Crystal, Case, Method, Remark, Result
amorphous In-Ga-Zn oxide (In:Ga:Zn = 10:1:1), "O atom (bonded to 4 In; 3.95 Å from the defect) at interstitial H (charge -1; as H on metal; nearest metals In at 1.8 Å, Zn at 2.7 Å, In at 2.9 Å, In at 3.3 Å and Ga at 3.3 Å)", LAK on r²SCAN geometries, such values missed their lab check; a learned potential made the glass; the structure isn't a minimum in HSE06; usually not the lowest form at this charge, nuclear quadrupole coupling constant C_Q of ¹⁷O -1.17 MHz
"amorphous mixed oxide of indium, gallium and zinc in the atomic proportions 2:1:3", "O atom (bonded to 1 In, 1 Ga and 1 Zn; 3.10 Å from the defect) at an O vacancy holding one H (charge -1; as H on metal; the missing O was bonded to 1 In, 1 Ga and 1 Zn; nearest metals Zn at 1.7 Å, Ga at 1.7 Å, In at 2.3 Å, In at 2.8 Å and Zn at 3.2 Å)", HSE06 on r²SCAN geometries, "such values missed their lab check; a learned potential made the glass; it may ionize in a larger cell; metals trap two of the electrons, and in HSE06 such forms are almost never as stable as charge +1; the sign means little, as η is near 1", nuclear quadrupole coupling constant C_Q of ¹⁷O 5.83 MHz
amorphous oxide of In and Ga in the atomic ratio 1:5, "O atom (bonded to 3 Ga; 2.75 Å from the defect) at interstitial H (charge -1; as H on metal; nearest metals Ga at 1.5 Å, Ga at 2.2 Å, Ga at 2.6 Å, Ga at 3.2 Å and Ga at 3.3 Å)", LAK on r²SCAN geometries, such values missed their lab check; a learned potential made the glass; usually not the lowest form at this charge, nuclear quadrupole coupling constant C_Q of ¹⁷O 2.79 MHz
"amorphous mixed oxide of indium, gallium and zinc in the atomic proportions 3:1:2", "O atom (bonded to 2 In, 1 Ga and 1 Zn; to 1 In, 1 Ga and 1 Zn without the defect; 3.44 Å from the defect) at an O vacancy with one H 2.1 Å away (charge -1; as H on metal; the missing O was bonded to 3 In; the metals nearest to the vacant site are In at 1.8 Å, In at 2.1 Å, In at 2.5 Å, In at 3.7 Å and In at 3.7 Å)", r²SCAN, "such values missed their lab check; a learned potential made the glass; the structure isn't a minimum in HSE06; it may ionize in a larger cell; metals trap two of the electrons, and in HSE06 such forms are almost never as stable as charge +1", nuclear quadrupole coupling constant C_Q of ¹⁷O -2.74 MHz; quadrupole asymmetry parameter η 0.28
amorphous oxide of Ga and Zn in the atomic ratio 1:1, "O atom (bonded to 2 Ga and 2 Zn; 3.35 Å from the defect) at an O vacancy (charge 0; the missing O was bonded to 2 Ga and 1 Zn; nearest metals Ga at 1.4 Å, Zn at 1.8 Å, Ga at 2.0 Å, Zn at 3.1 Å and Zn at 3.2 Å)", HSE06 on r²SCAN geometries, such values missed their lab check; a learned potential made the glass, nuclear quadrupole coupling constant C_Q of ¹⁷O 3.77 MHz
"amorphous mixed oxide of indium, gallium and zinc in the atomic proportions 1:1:4", "O atom (bonded to 2 In, 1 Ga and 1 Zn; 3.10 Å from the defect) at an O vacancy (charge +2; the missing O was bonded to 2 In and 2 Zn; nearest metals Zn at 2.2 Å, Zn at 2.2 Å, Ga at 2.7 Å, In at 2.8 Å and In at 2.9 Å)", HSE06 on r²SCAN geometries, such values missed their lab check; a learned potential made the glass, nuclear quadrupole coupling constant C_Q of ¹⁷O 2.25 MHz
amorphous In-Ga oxide (In:Ga = 2:1), "O atom (bonded to 4 In; 3.93 Å from the defect) at interstitial H (charge -1; as a hydroxyl; nearest metals Ga at 2.6 Å, In at 2.7 Å, In at 2.7 Å, In at 2.8 Å and Ga at 3.0 Å)", HSE06 on r²SCAN geometries, "such values missed their lab check; a learned potential made the glass; it may ionize in a larger cell; metals trap two of the electrons, and in HSE06 such forms are almost never as stable as charge +1", nuclear quadrupole coupling constant C_Q of ¹⁷O 1.71 MHz
"amorphous mixed oxide of indium, gallium and zinc in the atomic proportions 1:4:1", "O atom (bonded to 3 Ga and 1 Zn; 3.48 Å from the defect) at an O vacancy with one H 2.0 Å away (charge -1; as H on metal; the missing O was bonded to 1 In and 2 Ga; the metals nearest to the vacant site are Ga at 1.5 Å, In at 1.6 Å, Ga at 2.3 Å, Ga at 3.3 Å and Zn at 3.6 Å)", LAK on r²SCAN geometries, "such values missed their lab check; a learned potential made the glass; metals trap two of the electrons, and in HSE06 such forms are almost never as stable as charge +1", nuclear quadrupole coupling constant C_Q of ¹⁷O 3.50 MHz
amorphous oxide of In and Ga in the atomic ratio 1:2, "O atom (bonded to 3 Ga; 2.70 Å from the defect) at an O vacancy (charge 0; the missing O was bonded to 1 In and 2 Ga; nearest metals In at 1.6 Å, Ga at 1.7 Å, Ga at 2.4 Å, Ga at 3.2 Å and Ga at 3.7 Å)", LAK on r²SCAN geometries, such values missed their lab check; a learned potential made the glass, nuclear quadrupole coupling constant C_Q of ¹⁷O 4.60 MHz
amorphous oxide of In and Zn in the atomic ratio 1:2, "O atom (bonded to 1 In and 3 Zn at 1.92 to 2.19 Å), quenched, defect-free, sample ID 7", HSE06 on r²SCAN geometries, such values missed their lab check; a learned potential made the glass, nuclear quadrupole coupling constant C_Q of ¹⁷O 2.06 MHz
amorphous oxide of Ga and Zn in the atomic ratio 1:2, "O atom (bonded to 2 Ga and 1 Zn; 3.80 Å from the defect) at an O vacancy with one H 2.6 Å away (charge -1; as H on metal; the missing O was bonded to 4 Zn; the metals nearest to the vacant site are Zn at 1.5 Å, Zn at 1.6 Å, Zn at 1.8 Å, Zn at 2.1 Å and Zn at 3.5 Å)", HSE06 on r²SCAN geometries, "such values missed their lab check; a learned potential made the glass; metals trap two of the electrons, and in HSE06 such forms are almost never as stable as charge +1", nuclear quadrupole coupling constant C_Q of ¹⁷O 4.47 MHz
amorphous oxide of Ga and Zn in the atomic ratio 2:1, "O atom (bonded to 2 Ga and 1 Zn; 3.72 Å from the defect) at an O vacancy holding two H (charge 0; as two H on metals; the missing O was bonded to 2 Ga and 2 Zn; nearest metals Zn at 1.7 Å, Ga at 2.0 Å, Ga at 2.2 Å, Zn at 2.4 Å and Zn at 3.5 Å)", HSE06 on r²SCAN geometries, such values missed their lab check; a learned potential made the glass, nuclear quadrupole coupling constant C_Q of ¹⁷O 6.72 MHz